DFT results

At the HSE06 on r²SCAN geometries level, the 99 O atoms in amorphous phase of In-Ga-Zn-O with 2:1:1 cation stoichiometry (defect-free, quenched sample 3) (remark: such values missed their lab check; a learned potential made the glass) shows a mean absolute ¹⁷O quadrupolar coupling constant C_Q over all sites of 3.73 MHz, a mean absolute value of C_Q (e²qQ/h) for ¹⁷O at the 45 sites bound to 3 metal centres of 4.85 MHz and a mean absolute value of C_Q (e²qQ/h) for ¹⁷O at the 54 sites bound to 4 metal centres of 2.80 MHz.